Si dangling bond (two O neighbors and one Si neighbor) near the interface between SiO<sub>2</sub> and Si<sub>0.75</sub>Ge<sub>0.25</sub>(110) pseudomorphically strained to Si, 1.4 Å into the amorphous SiO2 from interface 1, total charge +1, reaction: Si-H → bare Si + H in a nearby bond by HISS (remark: one path at one site in one model; the same calculation in HSE06 missed its lab check) -> reverse barrier 0.60 eV
gas-phase dissociative ionization e⁻ + AlH(NMe2)2 → Al(NMe2)2 + H⁺ + 2 e⁻ by B2GP-PLYP-D3(BJ)//ωB97X-D3(BJ) (remark: not checked against measurements) -> thermochemical threshold energy at 0 K 17.21 eV